Relaxed structures from a DFT study of interstitial O near the interface of amorphous Al2O3 on amorphous InGa3Zn2O8

They can include metastable forms and reference structures, such as a clean host or a free molecule. Learned potentials proposed many of the starting structures, and made any amorphous part.

A periodic cell (Al52Ga30In10O159Zn20, charge -2), relaxed in r2SCAN:
271
Lattice="11 0 0 0 11 0 0 0 25.3497" pbc="T T T"
Ga 8.345 3.873 0.226
O 7.839 9.339 0.249
O 0.286 9.878 0.286
In 2.506 3.862 0.425
Zn 7.527 0.309 0.688
Zn 3.619 0.611 0.687
O 5.593 7.159 0.761
Ga 9.575 9.06 0.924
Ga 5.523 5.206 0.994
Ga 3.425 7.307 1.049
O 5.769 3.16 1.213
O 3.663 5.43 1.164
O 8.927 5.431 1.157
In 10.957 6.159 1.241
O 1.492 7.69 1.214
O 8.964 2.781 1.6
O 2.992 2.242 1.666
Zn 10.906 2.843 1.676
O 3.307 10.021 1.729
O 0.35 0.964 1.765
Zn 1.444 9.665 1.905
O 8.977 10.525 2.122
O 6.25 0.318 2.168
O 0.755 4.439 2.314
O 9.842 7.763 2.323
Ga 5.999 2.061 2.632
O 5.966 5.462 2.844
Zn 8.273 6.325 2.778
O 3.906 7.743 2.847
Ga 10.276 0.34 3.16
O 7.249 7.914 3.153
Zn 8.693 3.559 3.305
Ga 2.804 1.967 3.449
Ga 5.601 7.234 3.436
In 7.279 9.951 3.419
Ga 3.848 9.757 3.471
O 0.374 9.795 3.594
O 4.619 2.495 3.89
O 0.939 6.699 3.897
O 7.245 2.38 3.954
Zn 4.747 4.537 3.98
Ga 10.69 8.04 3.953
O 2.889 0.286 4.097
Ga 1.238 4.776 4.066
O 9.93 1.811 4.268
O 8.682 5.147 4.303
O 5.441 9.639 4.368
O 1.704 2.89 4.546
Zn 2.77 7.096 4.475
O 3.053 5.158 4.673
O 8.624 10.609 4.906
O 3.012 8.88 5.113
Zn 1.642 10.307 5.119
Ga 8.226 1.427 5.247
O 5.161 7.108 5.271
Ga 5.423 2.353 5.613
O 9.943 7.929 5.599
O 5.862 4.176 5.676
Zn 10.672 2.815 5.817
O 0.433 4.637 5.78
Ga 4.765 8.808 6.048
O 6.584 1.04 6.144
In 7.777 4.885 6.207
O 8.704 2.774 6.523
In 2.343 3.834 6.556
Zn 4.776 5.762 6.58
Zn 10.68 6.263 6.578
In 8.94 9.419 6.643
O 0.504 10.335 6.598
O 3.971 2.418 6.763
O 4.546 10.412 7.017
O 6.906 8.993 7.076
O 1.262 7.111 7.309
O 0.897 2.359 7.355
O 9.138 5.641 7.481
Ga 0.803 8.794 7.645
Ga 6.337 10.728 7.585
Zn 1.559 0.531 7.726
O 3.407 5.135 7.731
O 6.271 5.817 7.823
O 4.228 7.985 7.917
O 8.539 0.083 8.043
O 10.089 8.938 8.44
Ga 4.41 1.937 8.481
In 8.005 2.189 8.515
O 6.095 1.244 8.736
Zn 2.731 6.729 8.651
Ga 3.859 9.765 8.682
O 1.999 9.574 8.764
O 3.151 0.725 8.929
In 6.18 7.716 8.903
Ga 0.323 2.645 9.137
Ga 5.612 4.754 9.277
Zn 8.839 5.135 9.338
O 7.23 3.915 9.438
O 9.636 3.146 9.503
O 5.64 9.764 9.453
O 0.18 0.772 9.568
O 1.553 3.868 9.648
O 4.458 3.306 9.711
Ga 9.55 10.807 9.67
O 7.982 7.256 9.844
Ga 9.717 7.858 9.9
O 5.058 6.225 10.224
O 10.322 6.185 10.183
Zn 1.816 10.975 10.34
O 8.257 0.928 10.53
O 2.009 7.069 10.462
Zn 6.354 0.197 10.615
Ga 2.94 3.283 10.766
O 9.937 9.447 10.964
In 0.941 5.377 11.189
O 3.003 9.801 11.258
O 2.293 1.681 11.443
In 9.027 2.639 11.624
Zn 7.952 6.591 11.755
O 2.9 4.671 11.924
Ga 2.316 8.231 11.854
O 5.298 0.812 12.037
O 0.008 3.421 11.973
O 6.322 7.739 12.049
O 8.536 4.796 12.052
Ga 4.966 6.501 12.058
Zn 3.536 0.267 12.484
Ga 0.968 1.682 12.8
Ga 10.043 9.16 12.84
O 10.128 1.226 13.025
O 3.593 7.438 12.962
O 8.725 7.909 13.043
O 0.761 8.33 13.007
O 7.524 2.683 13.191
O 5.661 5.185 13.172
O 0.472 5.685 13.3
Ga 5.951 1.788 13.443
O 1.808 0.122 13.468
Zn 3.778 4.325 13.576
Ga 6.98 8.483 13.587
Al 0.043 4.057 13.667
Al 8.048 4.333 13.669
O 6.956 10.254 13.821
O 4.426 2.624 13.96
O 1.288 2.913 14.123
Al 0.632 7.083 14.313
O 9.911 10.001 14.467
O 9.561 3.875 14.577
O 7.692 5.745 14.672
Ga 9.784 0.836 14.828
Al 3.705 7.55 14.815
Al 5.862 5.69 14.94
O 5.798 7.61 14.911
O 3.372 9.383 15.035
O 4.072 5.78 15.077
Al 2.01 10.565 15.108
O 5.968 1.382 15.304
O 2.034 6.907 15.295
Al 6.786 10.875 15.416
O 10.342 7.342 15.47
Al 4.766 2.734 15.833
O 3.139 3.586 15.832
Al 1.572 2.642 15.903
Al 8.726 6.616 15.852
O 2.401 1.038 15.998
O 5.971 4.163 16.009
Al 2.54 5.249 15.971
O 8.225 8.354 16.037
Al 9.982 9.049 16.05
O 8.394 0.334 16.053
O 10.698 1.92 16.076
O 0.739 9.772 16.097
O 0.779 4.364 16.218
Al 9.934 3.634 16.424
O 5.821 9.809 16.409
Al 4.138 9.501 16.643
Al 6.509 8.147 16.665
O 9.081 5.213 16.906
O 8.185 2.938 16.965
O 4.157 7.79 16.997
O 6.875 6.397 17.085
Al 7.322 4.516 17.173
Al 8.115 1.308 17.528
O 4.51 2.049 17.524
O 3.028 10.314 17.645
O 2.648 5.473 17.706
Al 2.906 1.172 17.844
Al 1.292 9.72 17.785
O 1.663 2.563 17.867
O 10.215 9.148 18.076
Al 1.228 4.416 18.244
Al 2.995 7.121 18.171
O 6.671 0.617 18.284
O 10.405 3.506 18.274
O 1.504 8.063 18.274
O 6.856 8.546 18.4
O 9.448 0.899 18.603
Al 0.051 1.84 18.559
O 0.176 5.804 18.621
O 0.932 0.2 18.655
Al 9.515 5.094 18.918
Al 7.317 6.86 18.862
Al 10.821 7.501 18.943
O 7.536 4.824 18.98
Al 5.301 1.632 19.095
O 9.055 6.916 19.074
Al 6.484 10.078 19.318
Al 9.556 10.286 19.352
O 3.593 1.037 19.588
O 4.846 9.399 19.709
O 3.563 6.895 19.81
O 1.936 4.296 20.046
O 6.08 2.963 20.094
O 6.058 6.495 20.082
O 8.044 10.018 20.207
O 0.563 1.905 20.3
Al 1.043 0.166 20.513
Al 6.26 4.75 20.464
O 5.851 0.52 20.587
O 2.244 9.826 20.621
Al 3.923 10.598 20.638
O 9.822 4.754 20.661
O 0.264 7.578 20.672
Al 5 7.872 20.681
Al 3.012 5.529 20.769
O 10.506 10.325 20.815
Al 1.391 3.086 21.222
Al 6.649 1.884 21.446
O 4.44 4.63 21.36
Al 0.103 5.883 21.477
Al 1.835 8.186 21.529
O 6.322 8.565 21.722
O 1.863 6.27 21.891
O 3.668 8.2 21.937
Al 7.694 9.555 21.886
O 8.332 2.345 21.983
O 7.267 4.888 22.019
Al 8.968 4.233 22.143
O 2.756 2.466 22.244
O 1.078 0.392 22.325
O 0.453 3.981 22.384
O 4.027 10.98 22.47
Al 4.203 3.421 22.637
Al 10.706 10.162 22.619
O 9.174 9.047 22.743
O 5.703 2.491 22.828
O 9.867 6.054 22.756
O 7.198 0.064 22.878
Al 2.568 0.837 23.047
O 0.908 8.822 23.056
Al 6.641 5.745 23.448
Al 8.503 1.328 23.452
O 5.067 6.365 23.478
Al 4.276 7.887 23.52
Al 5.468 10.776 23.523
Al 9.305 7.464 23.56
O 10.007 0.46 23.907
O 9.311 3.799 23.952
Al 0.08 3.966 24.063
O 7.644 7.082 24.074
O 5.42 9.134 24.205
O 4.085 3.478 24.411
O 2.169 0.552 24.712
O 2.949 7.98 24.678
Al 5.745 2.601 24.755
O 6.671 4.553 24.837
Al 1.13 8.363 24.792
O 5.18 0.858 24.893
O 7.575 1.915 24.859
O 0.967 5.152 25.001
O 10.33 7.688 24.998
O 0.55 2.585 25.079
Al 6.626 8.164 25.088
Al 0.448 0.735 25.232

A periodic cell (Al52Ga30In10O159Zn20, charge +1, net moment 1 μB), relaxed in HSE06:
271
Lattice="11 0 0 0 11 0 0 0 25.3497" pbc="T T T"
Ga 8.367 3.928 0.225
O 7.869 9.367 0.22
O 0.275 9.905 0.278
In 2.528 3.903 0.405
Zn 7.533 0.307 0.687
Zn 3.59 0.685 0.663
O 5.619 7.197 0.71
Ga 5.543 5.24 0.936
Ga 9.583 9.084 0.924
Ga 3.435 7.336 0.974
O 3.688 5.471 1.119
O 8.949 5.483 1.143
O 5.796 3.183 1.198
In 10.973 6.192 1.216
O 1.512 7.718 1.169
O 8.971 2.852 1.61
O 0.344 1.001 1.738
O 2.974 2.307 1.665
Zn 10.92 2.887 1.654
O 3.275 10.133 1.743
Zn 1.436 9.691 1.886
O 8.981 10.538 2.144
O 6.282 0.345 2.18
O 0.742 4.49 2.325
O 9.877 7.793 2.323
Ga 6.039 2.085 2.607
O 3.934 7.827 2.737
O 5.995 5.505 2.772
Zn 8.31 6.403 2.768
Ga 10.291 0.386 3.125
O 7.257 7.995 3.1
Zn 8.656 3.654 3.289
Ga 5.618 7.285 3.28
Ga 2.817 2.011 3.443
Ga 3.848 9.889 3.448
In 7.289 10.002 3.456
O 0.368 9.838 3.593
O 4.646 2.534 3.85
Zn 4.773 4.564 3.877
O 0.958 6.741 3.893
O 7.257 2.416 3.963
Ga 10.709 8.079 3.957
O 2.856 0.358 4.143
Ga 1.256 4.836 4.056
O 9.986 1.816 4.294
O 8.693 5.223 4.314
Zn 2.819 7.136 4.272
O 5.42 9.774 4.378
O 1.742 2.956 4.551
O 3.104 5.203 4.642
O 2.961 8.914 5.007
O 8.597 10.653 4.97
O 5.144 7.218 5.113
Zn 1.595 10.317 5.114
Ga 8.299 1.496 5.233
Ga 5.491 2.439 5.546
O 5.912 4.249 5.611
O 10.037 8.005 5.64
Zn 10.687 2.919 5.832
O 0.516 4.702 5.801
Ga 4.63 8.851 5.932
O 6.652 1.168 6.176
In 7.812 4.96 6.21
Zn 4.838 5.848 6.365
O 8.751 2.852 6.515
In 2.44 3.836 6.459
Zn 10.726 6.315 6.581
O 4.037 2.415 6.705
In 9.085 9.54 6.7
O 0.584 10.269 6.713
O 4.544 10.431 6.976
O 7.076 9.141 7.242
O 0.93 2.484 7.427
Ga 6.309 10.796 7.41
O 9.166 5.725 7.504
O 1.28 7.03 7.539
Zn 1.459 0.624 7.728
O 3.643 5.045 7.668
O 6.296 6.002 7.668
O 4.222 8.033 7.727
Ga 0.837 8.739 7.801
O 8.792 0.231 8.103
Ga 4.399 1.88 8.414
In 7.988 2.203 8.486
O 10.084 8.824 8.476
Zn 2.913 6.683 8.563
Ga 3.842 9.757 8.624
O 6.079 1.147 8.728
O 3.095 0.693 8.841
In 6.157 7.806 8.775
Ga 5.373 4.795 8.902
O 2.045 9.42 8.957
O 7.051 3.965 9.067
Ga 0.302 2.734 9.179
Zn 8.701 5.105 9.244
O 9.595 3.219 9.557
O 4.398 3.26 9.626
O 5.45 9.683 9.604
O 0.212 0.863 9.659
Ga 9.549 10.954 9.801
O 1.519 3.937 9.858
O 4.711 6.263 9.89
Ga 9.443 7.923 9.92
O 7.726 7.316 10.054
Zn 1.877 10.993 10.322
O 9.979 6.255 10.493
Zn 6.239 0.233 10.576
O 8.181 1.011 10.59
Ga 2.987 3.248 10.794
O 2.148 6.831 10.781
O 9.777 9.482 10.998
In 0.656 5.339 11.247
O 2.936 9.79 11.36
O 2.373 1.666 11.489
Ga 3.907 6.259 11.551
In 9.133 2.569 11.715
Zn 8.144 6.312 11.818
Ga 2.147 8.323 11.99
O 5.301 0.982 12.114
O 10.947 3.516 12.125
O 3.396 4.533 12.059
O 8.188 4.442 12.178
O 5.882 6.641 12.284
O 5.855 7.949 12.317
Zn 3.635 0.155 12.532
O 10.272 1.003 12.827
Ga 1.039 1.509 12.815
Ga 9.9 9.187 12.858
O 3.425 7.402 12.991
O 8.54 7.875 13.016
O 0.598 8.335 13.052
O 0.575 5.66 13.334
O 1.95 0.036 13.535
Ga 6.204 1.775 13.472
O 8.043 2.088 13.663
O 6.003 3.614 13.688
Zn 4.16 4.135 13.763
Ga 7.013 8.516 13.85
Al 0.143 4.053 13.904
Al 7.816 4.062 13.864
O 6.719 10.28 13.942
O 1.368 2.77 14.047
Al 0.68 7.06 14.34
O 9.697 10.031 14.476
Ga 9.442 0.949 14.625
O 9.515 4.009 14.633
O 7.504 5.622 14.781
Al 3.749 7.502 14.797
O 4.239 5.726 15.002
O 5.813 7.653 15.062
O 3.404 9.296 15.092
O 5.548 1.42 15.222
Al 2.049 10.486 15.174
O 2.107 6.814 15.286
O 10.328 7.303 15.414
O 3.323 3.462 15.519
Al 6.526 10.964 15.523
Al 5.901 5.82 15.63
Al 1.512 2.523 15.825
O 0.849 4.31 15.843
Al 8.757 6.506 15.768
O 10.575 1.922 15.899
Al 2.556 5.14 15.858
O 8.153 0.401 16.039
O 8.226 8.266 16.004
Al 9.976 9.029 15.997
O 0.714 9.674 16.042
O 2.351 0.976 16.057
Al 4.816 2.757 16.215
Al 9.85 3.573 16.407
O 5.861 4.176 16.505
O 5.76 9.808 16.566
Al 4.099 9.351 16.74
Al 6.596 8.224 16.79
O 9.043 5.198 16.949
O 8.157 2.902 17.009
O 4.136 7.639 17.018
O 6.775 6.406 17.169
Al 7.378 4.449 17.391
Al 8.075 1.262 17.577
O 2.654 5.314 17.602
O 2.954 10.212 17.63
O 4.389 1.994 17.703
O 1.64 2.596 17.77
Al 1.212 9.648 17.77
Al 2.777 1.047 17.923
Al 2.942 6.984 18.146
O 10.256 9.15 18.073
O 10.428 3.5 18.203
O 1.486 7.981 18.226
O 6.62 0.631 18.345
Al 1.293 4.356 18.363
O 9.48 0.871 18.548
Al 0.04 1.837 18.547
O 6.95 8.546 18.495
O 0.996 0.236 18.579
O 0.226 5.752 18.591
Al 9.57 5.086 18.957
Al 7.355 6.846 18.967
Al 10.855 7.452 18.956
O 7.601 4.824 19.102
O 9.102 6.893 19.07
Al 5.225 1.57 19.236
Al 6.469 10.066 19.435
Al 9.569 10.279 19.35
O 4.799 9.372 19.626
O 3.487 0.94 19.675
O 3.553 6.809 19.769
O 6.068 2.925 20.141
O 1.986 4.267 20.078
O 6.05 6.456 20.105
O 8.078 10.126 20.225
O 0.597 1.92 20.25
Al 1.097 0.17 20.476
Al 6.231 4.714 20.545
O 5.809 0.477 20.635
Al 4.996 7.855 20.62
O 2.195 9.751 20.587
O 9.88 4.725 20.677
O 0.284 7.511 20.673
Al 3.868 10.473 20.678
Al 3.041 5.516 20.83
O 10.558 10.329 20.767
Al 1.412 3.052 21.256
O 4.462 4.611 21.397
Al 6.676 1.828 21.493
Al 0.141 5.843 21.538
Al 1.82 8.166 21.532
O 6.352 8.655 21.538
O 1.895 6.272 21.928
O 3.691 8.218 21.873
Al 7.718 9.607 21.886
O 8.35 2.367 21.973
O 7.279 4.894 22.037
Al 8.966 4.234 22.147
O 1.107 0.419 22.268
O 2.781 2.462 22.262
O 0.506 4.001 22.392
O 4.005 10.942 22.479
Al 10.728 10.194 22.587
Al 4.228 3.397 22.667
O 9.197 9.074 22.71
O 7.206 0.127 22.842
O 5.716 2.462 22.848
O 9.873 6.047 22.767
Al 2.575 0.833 23.042
O 0.91 8.843 23.034
Al 6.659 5.781 23.445
O 5.095 6.42 23.418
Al 8.544 1.389 23.464
Al 9.333 7.491 23.539
Al 4.295 7.933 23.476
Al 5.473 10.825 23.507
O 10.038 0.491 23.866
O 9.327 3.777 23.942
O 7.662 7.13 24.021
Al 0.092 3.976 24.066
O 5.479 9.158 24.116
O 4.118 3.493 24.424
O 2.968 8.042 24.631
O 2.152 0.561 24.691
Al 5.77 2.595 24.769
O 6.699 4.598 24.829
Al 1.132 8.406 24.776
O 5.18 0.866 24.897
O 7.591 1.92 24.866
O 0.978 5.159 25.002
O 10.345 7.716 24.981
Al 6.656 8.202 25.049
O 0.562 2.604 25.07
Al 0.445 0.761 25.22

A periodic cell (Al52Ga30In10O159Zn20), relaxed in HSE06:
271
Lattice="11 0 0 0 11 0 0 0 25.3497" pbc="T T T"
Ga 8.365 3.92 0.212
O 7.863 9.366 0.201
O 0.278 9.904 0.247
In 2.518 3.907 0.386
Zn 7.531 0.313 0.664
Zn 3.6 0.698 0.666
O 5.61 7.185 0.666
Ga 5.537 5.239 0.929
Ga 9.582 9.088 0.898
Ga 3.427 7.331 0.97
O 3.681 5.468 1.108
O 8.939 5.482 1.124
O 5.789 3.199 1.185
In 10.967 6.192 1.223
O 1.506 7.719 1.163
O 2.98 2.323 1.65
O 8.985 2.855 1.593
O 0.349 0.995 1.718
Zn 10.93 2.881 1.653
O 3.286 10.119 1.704
Zn 1.44 9.715 1.856
O 8.977 10.552 2.095
O 6.269 0.367 2.153
O 0.742 4.488 2.317
O 9.862 7.799 2.298
Ga 6.039 2.106 2.598
O 3.936 7.825 2.717
O 5.989 5.521 2.758
Zn 8.299 6.407 2.758
Ga 10.277 0.386 3.102
O 7.244 8.008 3.052
Zn 8.678 3.677 3.268
Ga 5.614 7.296 3.282
Ga 2.826 2.045 3.428
Ga 3.855 9.891 3.413
In 7.275 10.013 3.407
O 0.367 9.845 3.55
O 4.649 2.558 3.839
O 0.96 6.746 3.837
O 7.271 2.45 3.919
Zn 4.773 4.591 3.881
Ga 10.716 8.086 3.917
Ga 1.257 4.846 4.048
O 2.88 0.378 4.084
O 10 1.836 4.244
O 8.67 5.239 4.298
Zn 2.807 7.154 4.264
O 5.421 9.777 4.347
O 1.756 2.978 4.542
O 3.101 5.227 4.647
O 8.604 10.68 4.879
O 2.959 8.938 4.959
O 5.128 7.234 5.098
Zn 1.611 10.366 5.053
Ga 8.3 1.519 5.18
Ga 5.464 2.471 5.549
O 5.877 4.277 5.598
O 10.006 8.004 5.572
Zn 10.695 2.925 5.806
O 0.506 4.721 5.777
Ga 4.616 8.869 5.916
O 6.637 1.186 6.109
In 7.775 4.96 6.211
Zn 4.772 5.893 6.371
O 8.761 2.854 6.451
In 2.431 3.878 6.476
Zn 10.7 6.327 6.576
In 9.03 9.527 6.596
O 0.61 10.322 6.628
O 4.034 2.455 6.726
O 4.502 10.459 6.939
O 7.006 9.164 7.113
Ga 6.273 10.826 7.337
O 0.96 2.511 7.375
O 1.3 7.074 7.414
O 9.134 5.739 7.466
O 6.272 6.055 7.614
Zn 1.496 0.633 7.699
O 3.611 5.098 7.708
O 4.178 8.052 7.698
Ga 0.852 8.78 7.686
O 8.789 0.222 7.951
O 10.084 8.868 8.332
Ga 4.418 1.916 8.437
In 8.002 2.164 8.411
Ga 3.818 9.788 8.606
O 6.085 1.137 8.69
Zn 2.835 6.732 8.652
In 6.132 7.846 8.688
O 7.046 3.955 8.825
O 3.116 0.726 8.852
Ga 5.382 4.836 8.863
O 2.017 9.467 8.89
Ga 0.31 2.715 9.124
Zn 8.753 4.998 9.22
O 0.255 0.836 9.484
O 9.592 3.131 9.472
O 4.434 3.3 9.64
O 5.421 9.674 9.575
Ga 9.624 10.85 9.599
Ga 9.542 7.885 9.786
O 1.524 3.892 9.857
O 4.819 6.305 9.911
O 7.749 7.582 9.949
O 10.086 6.198 10.113
Zn 1.857 0.033 10.321
Zn 6.282 0.175 10.536
O 8.226 0.853 10.466
O 2.084 6.865 10.607
Ga 3.019 3.286 10.811
O 9.951 9.431 10.803
In 0.647 5.379 11.104
O 2.933 9.823 11.312
O 2.448 1.696 11.533
In 9.166 2.252 11.715
O 7.963 4.125 11.685
Ga 4.352 6.184 11.689
Zn 7.615 7.044 11.775
Ga 2.214 8.266 11.826
O 10.823 3.432 12.026
O 5.428 0.883 12.123
O 3.402 4.583 12.063
O 10.553 0.581 12.375
O 8.618 5.281 12.362
O 6.04 6.073 12.423
Zn 3.738 0.107 12.509
Ga 10.089 9.638 12.683
Ga 1.135 1.408 12.849
O 3.606 7.478 12.841
O 0.654 8.404 12.948
O 8.42 8.425 12.888
Al 7.011 4.777 13.141
O 0.614 5.633 13.194
O 5.924 3.436 13.482
O 2.109 0.042 13.612
Ga 6.364 1.582 13.558
O 8.251 1.748 13.6
Al 0.042 4.041 13.662
Zn 4.119 4.042 13.763
O 1.181 2.76 14.086
Al 0.68 7.082 14.168
O 6.586 10.485 14.183
Ga 7.283 8.812 14.253
O 9.764 10.146 14.481
O 7.396 5.577 14.745
Al 3.796 7.506 14.657
O 9.738 4.279 14.79
Ga 9.297 0.908 14.909
O 4.275 5.747 14.971
O 2.108 6.788 15.128
O 5.851 7.746 15.078
O 3.416 9.234 15.118
O 10.215 7.228 15.175
Al 2.08 10.44 15.242
O 5.58 1.554 15.338
Al 9.061 5.839 15.33
O 3.305 3.47 15.496
Al 5.891 5.945 15.713
Al 6.41 0.083 15.819
Al 1.484 2.544 15.873
Al 2.6 5.186 15.878
O 8.18 8.597 15.946
Al 9.96 8.954 15.859
O 10.506 1.932 15.953
O 0.695 9.57 16.04
O 2.28 0.978 16.081
O 8.09 0.407 16.243
O 0.971 4.29 16.191
Al 4.79 2.838 16.293
Al 9.838 3.543 16.507
O 5.808 4.262 16.567
O 5.7 9.803 16.726
Al 4.073 9.254 16.782
Al 6.673 8.273 16.866
O 9.016 5.183 16.975
O 8.118 2.912 17.077
O 4.165 7.573 17.09
O 6.774 6.471 17.23
Al 7.354 4.491 17.402
O 2.749 5.329 17.629
O 2.892 10.18 17.571
Al 8.052 1.315 17.745
O 4.336 2.012 17.744
Al 1.154 9.596 17.794
Al 2.736 1.012 17.942
O 1.621 2.53 17.851
Al 1.281 4.367 18.205
Al 2.971 6.971 18.209
O 10.288 9.106 18.174
O 10.391 3.468 18.269
O 1.504 7.943 18.254
O 6.564 0.643 18.39
O 0.972 0.194 18.616
O 9.482 0.876 18.637
Al 0.047 1.827 18.626
O 0.207 5.742 18.556
O 7.03 8.575 18.571
Al 9.572 5.073 18.991
Al 7.372 6.848 18.999
Al 10.854 7.429 18.987
O 7.587 4.819 19.126
O 9.109 6.863 19.163
Al 5.173 1.551 19.271
Al 9.578 10.258 19.392
Al 6.458 10.039 19.529
O 4.777 9.348 19.623
O 3.461 0.878 19.69
O 3.557 6.816 19.837
O 1.959 4.284 20.045
O 6.058 6.461 20.136
O 6.056 2.905 20.151
O 0.595 1.881 20.317
O 8.086 10.204 20.276
Al 1.095 0.134 20.508
Al 6.23 4.705 20.537
Al 4.993 7.843 20.636
O 2.177 9.708 20.597
O 5.78 0.464 20.676
O 9.895 4.692 20.702
O 0.309 7.454 20.699
Al 3.846 10.416 20.709
Al 3.03 5.487 20.831
O 10.559 10.298 20.814
Al 1.43 3.067 21.229
O 4.46 4.588 21.383
Al 6.67 1.814 21.498
Al 1.828 8.133 21.547
O 6.364 8.717 21.485
Al 0.172 5.801 21.566
O 3.704 8.266 21.889
Al 7.737 9.632 21.914
O 8.344 2.361 21.962
O 7.276 4.881 22.035
O 1.932 6.255 21.97
Al 8.951 4.214 22.141
O 2.787 2.45 22.243
O 1.12 0.37 22.304
O 0.557 4.009 22.401
O 3.998 10.935 22.498
Al 10.735 10.173 22.616
Al 4.228 3.386 22.656
O 9.198 9.064 22.737
O 9.891 6.015 22.793
O 7.213 0.137 22.869
O 5.716 2.459 22.852
O 0.905 8.806 23.041
Al 2.579 0.838 23.05
Al 6.655 5.777 23.431
O 5.1 6.431 23.361
Al 8.557 1.418 23.469
Al 9.342 7.47 23.538
Al 4.295 7.937 23.484
Al 5.473 10.831 23.507
O 10.037 0.502 23.874
O 9.33 3.736 23.923
O 7.662 7.123 24.001
Al 0.091 3.989 24.058
O 5.49 9.159 24.101
O 4.112 3.498 24.41
O 2.969 8.035 24.63
O 2.161 0.585 24.702
Al 5.768 2.605 24.761
O 6.696 4.598 24.812
Al 1.13 8.387 24.776
O 5.187 0.873 24.897
O 7.588 1.941 24.866
O 0.967 5.174 24.999
O 10.339 7.708 24.983
Al 6.661 8.197 25.033
O 0.571 2.618 25.062
Al 0.448 0.771 25.208
